Simulation summary

HfTiNbSn in P4mm, (110) surface, 4.9 Å film by DFT (r2SCAN) → density of electronic states g(E) within roughly 0.2 eV on either side of the Fermi level 1.195 states/eV per atom
SrPdGa in P-62m by r2SCAN+SOC → density of electronic states g(E) within roughly 0.4 eV on either side of the Fermi level 0.491 states/eV per atom
CaLaZn in I4mm by DFT (r2SCAN) → a 3.663 Å, unit cell dimension c 13.70 Å, density 4.415 g/cm^3, mean nearest-neighbor separation 3.168 Å, shortest interatomic distance 3.162 Å
TlAsP<sub>2</sub>Se<sub>6</sub> in P2<sub>1</sub> by TASK → electron band mass 0.68 mₑ
RbVN2 in Fd-3m, C substituting for N, 1 in 16 by r2SCAN+D3(BJ)-ATM (remark: doubtful: the cell's symmetry or starting geometry may have kept it from a lower structure) → ΔE<sub>sub</sub> 3.44 eV
Fe<sub>3</sub>B<sub>4</sub> in Immm, (010) slab, film thickness 5.9 Å by DFT (PBEsol) → total magnetic moment per atom 0.57 μB per atom
TiTe2 in P63mc, neutral Te vacancy (site 2 of 2), 24-atom cell by rVV10 → density of electronic states g(E) within roughly 0.4 eV on either side of the Fermi level 0.768 states/eV per atom
TaTe<sub>4</sub>I in P-1, two-dimensional (2D) nanosheet, 1 ML by HSE06+D3 → cleavage energy 0.24 J m⁻²